Task: estimate the r2SCAN with HSE06 band edges result for Cr substituting for Si in tetragonal zirconium silicate in I41/amd (remark: this method missed its lab check on levels).
Answer: zero-phonon line energy E_ZPL for capture of an electron by the defect with charge +1 4.06 eV, d_FC (electron capture, initial charge state +1) 0.95 eV, mean phonon energy E_ph for capture of an electron by the +1 charge state 97 meV, lower-bound Huang-Rhys factor for capture of an electron by the defect with charge +1 9.8, classical barrier for nonradiative electron capture in the +1 charge state 2.55 eV and spectral width of the emission at T = 300 K (e⁻ capture, initial q = +1) 0.73 eV

Q: What does PBEsol + non-self-consistent spin-orbit coupling on rescaled r2SCAN geometries give for a free-standing 0.48 nm diameter [100] nanowire of OsAl in Pm-3m (4 atoms per repeat, as Al2Os2, 300 K, current along the wire) (remark: not checked against measurements)?
A: The ballistic Landauer conductance is 4.33 G₀, the Sharvin conductance per unit cross section G_Sh/A is 1.87 ×10¹⁵ S/m², the ballistic conductance per unit area normalised by its bulk value is 1.54 and the CRTA conductivity divided by the bulk value at identical τ is 1.03.

Q: What does r2SCAN+rVV10 give for the HCOOH/β-Si3N4(0001) adsorption system, bare surface (coverage 0.67 per nm², reacted: split into OH (on Si) and CHO (on N and Si), 1 C-O bond opened) (remark: not checked against measurements; the surface is metastable, as it has a lower form; other products may be lower)?
A: The adsorption energy with surface reaction, referenced to the gas-phase molecule (exothermic negative) is -6.02 eV.

Q: What does PBEsol give for the band of the bend of SiH bonded to four Mo (2 modes per cell) at the reacting site after the step SiH2* → SiH* + H* (earlier: SiH4 dissociates at its bond to H, then the fragment gives H to the face) on pristine Mo(110) slab (cell area 1.1 nm²) (remark: not checked against measurements; the product may have lower forms)?
A: The IR band intensity per simulation cell (electric field along the surface normal) is 0.0 km/mol.

Task: estimate the r2SCAN ΔSCF on HSE06 geometries result for an O atom (bonded to 1 Al at 1.74 Å and 2 Hf at 2.09 to 2.35 Å; 3.0 Å from the defect's centre; 0.2 Å into the amorphous HfO2 from the interface) at an O vacancy with added H (charge +1; 0.5 Å into the amorphous HfO2 from the interface) in a stack of amorphous HfO2 on an amorphous Al2O3 substrate (remark: atoms' shifts narrowly missed their lab check; one small model of the interface; includes a wider rearrangement of the stack; atoms move off their sites).
Answer: O 1s BE shift vs. the same atom without the defect -0.42 eV

Task: estimate the r2SCAN ΔSCF on r2SCAN+rVV10 geometries result for a Si atom (in Cl4Si2; bonded to 2 Cl and Si, and to O of the surface; one of 2 alike) of reacted Si2Cl6 (split into Cl4Si2 (on Cu and O) and 2 × Cl (on Cu)) on clean Cu2O(111) slab (θ = 0.81 nm⁻²) (remark: not checked against measurements; another termination may be more stable; the surface is metastable, as it has a lower form; other products may be lower; less sure, as electrons probably drifted into a level that the hole pulls down).
Answer: Si 2p3/2 core-level shift (CLS) from the line of Si with bonds to 3 Cl and to Si in gas-phase Si2Cl6 -2.10 eV and final-state contribution to the Si 2p3/2 core-level shift relative to Si bonded to 3 Cl and Si in gas-phase Si2Cl6 -1.61 eV

Q: What does HSE06-D3(BJ)//r2SCAN+rVV10 give for the reaction Zr* + 4 F* + 4 CH3COOH(g) → Zr vacancy + Zr(CH3COO)4(g) + 4 HF(g) at a top Zr atom (originally bonded to 6 F; already out on the surface, 6.4 Å from its lattice site) on fluorinated m-ZrO2(-111) with 18.0 F/nm² (with surface reconstruction, 1.33 nm² surface cell) (remark: r2SCAN+rVV10 missed its lab check on which materials etch; the surface has many rebuilt forms, and lower ones may exist; the surface is metastable, as it has a lower form)?
A: The net reaction energy per atom removed is 2.96 eV.

Task: estimate the r2SCAN on HSE06 geometries result for Ca substituting for Al adjacent to Ca substituting for Al in wurtzite aluminum nitride in P63mc (charge +1, spin 3/2, about C1 symmetry, nucleus: Al with 4 N at 1.86 to 1.89 Å, 1.86 Å from the atom with the most spin) (remark: the ground state is unsure).
Answer: ²⁷Al nuclear quadrupole coupling constant (NQCC) 3.72 MHz and Voronoi spin population of the atom -0.005 electrons

Task: estimate the r²SCAN result for an O atom (bonded to 2 In, 1 Ga and 1 Zn; 2.98 Å from the defect) at interstitial H (charge -1; as H on metal; nearest metals Ga at 1.7 Å, In at 2.2 Å, Ga at 2.8 Å, Zn at 2.9 Å and In at 3.0 Å) in amorphous In-Ga-Zn oxide (In:Ga:Zn = 2:3:1) (remark: such values missed their lab check; a learned potential made the glass; usually not the lowest form at this charge; includes a lasting rearrangement of the glass).
Answer: oxygen-17 quadrupolar coupling C_Q -1.32 MHz and quadrupolar asymmetry parameter η_Q 0.74

Task: estimate the ωB97M-V/C-PCM//B3LYP-D4 result for the reaction SiH2(SiH3)-SiH3 + F⁻ (Si-Si cleavage, aqueous, Si cluster model) (2 added explicit waters, c(etchant) = 1 mol/L, along the associative path) (remark: this method missed its lab check; the change with temperature is unreliable; rough, as its top isn't a saddle).
Answer: log10(k_Eyring/s⁻¹) per bond at 80 °C with 1 mol/L etchant 0.2

Task: estimate the BEEF-vdW on rev-vdW-DF2 geometries result for an ordered monolayer of the carboxylic acid C13H10O2 (R-COOH → RCOO* + ½ H2, R = biphenyl-4-yl) on pristine (111) facet of Ni (surface density 4.81 molecules per nm², 2 in each cell) (remark: this kind of calculation missed its lab check; such changes were mostly too negative).
Answer: Φ_coated − Φ_uncoated -1.60 eV

Task: estimate the RPBE on rescaled r2SCAN geometries result for a suspended (111)-oriented film, 2.99 nm in thickness, of cubic hafnium nitride in Fm-3m (atomic layers: 23, termination: Hf on both faces) (remark: a slightly lower magnetic state may exist).
Answer: DOS at E_F 0.455 states/(eV atom)